DFT results

We ran HSE on ZrCoNiSi2 (I-4m2) (-2% uniaxial strain along [001]) and found that its V/N is 13.6 Å³/atom. We ran GGA-PBEsol on CaIrPd (Imma) and found that its v_L (polycrystal) is 4.681 km s⁻¹, its transverse wave speed c_T in a polycrystalline solid is 2.474 km s⁻¹ and its Debye temperature derived from elastic moduli is 315.1 K. We ran r²SCAN+rVV10 on BaNiF6 (R-3m) and found that its V/N is 13.2 Å³/atom. We ran GGA-PBEsol on TiV (Imma) (remark: without LO-TO splitting) and found that its maximum zone-center phonon frequency (no LO-TO splitting) is 270 1/cm. When MgScZn4 (Pmmm) is calculated with r²SCAN, the DOS near E_F (about ±0.2 eV) is 0.376 states/eV per atom, the G_VRH is 46.61 GPa, the Young's modulus (Voigt–Reuss–Hill average) is 115.9 GPa, the Poisson's ratio from the Hill-averaged bulk and shear moduli is 0.243, the v_L (polycrystal) is 5.022 km s⁻¹ and the transverse wave speed c_T in a polycrystalline solid is 2.925 km s⁻¹. We ran SevenNet-l3i5 (machine-learned potential) on Sc2PbSnO6 (R3) and found that its K_0 is 134 GPa. We ran PET-OMAD-S (machine-learned potential) on In2Ga3As4Sb (R3m) (-1% biaxial strain in the (0001) plane) (remark: without LO-TO splitting) and found that its maximum zone-center phonon frequency (no LO-TO splitting) is 252 1/cm. When BaSr3Mg2P4 (Cm) is calculated with r²SCAN, the a is 16.30 angstrom, the lattice constant b is 4.351 angstrom, the unit-cell parameter c is 7.869 angstrom, the density is 3.408 g cm⁻³, the average nearest-neighbour interatomic distance is 2.792 angstrom and the lattice angle β of the conventional cell is 90.83 deg. When Li2Al2SSe3 (C2) is calculated with GGA-PBEsol, the min. optical phonon freq. at Γ (imag. as negative) is 78.58 1/cm, the orientationally averaged electronic relative permittivity ε_r,∞ is 4.949 and the direction-averaged n(0) is 2.225. We ran r²SCAN on HfTa2 (P-62m) and found that its formation energy per atom is 0.29 eV per atom. We ran GGA-PBEsol on NaBaTeF (P4/nmm) and found that its elastic stiffness coefficient c33 is 43.22 GPa, its elastic stiffness coefficient c44 is 23.10 GPa, its Poisson's ratio from the Hill-averaged bulk and shear moduli is 0.280, its v_L (polycrystal) is 3.528 km s⁻¹, its transverse wave speed c_T in a polycrystalline solid is 1.949 km s⁻¹ and its Debye temperature derived from elastic moduli is 216.4 K. When Ti3Ta3Al2C4 (P-3m1) is calculated with PET-MAD-S 1.6 (machine-learned potential), the elastic stiffness coefficient c44 is 143.1 GPa, the Poisson's ratio from the Hill-averaged bulk and shear moduli is 0.217, the v_L (polycrystal) is 6.204 km s⁻¹, the transverse wave speed c_T in a polycrystalline solid is 3.731 km s⁻¹ and the Debye temperature derived from elastic moduli is 522.7 K.